Calculated properties

## rhombohedral Li2HfWO6 (R3)
r2SCAN meta-GGA results
formation energy: -2.8 eV/atom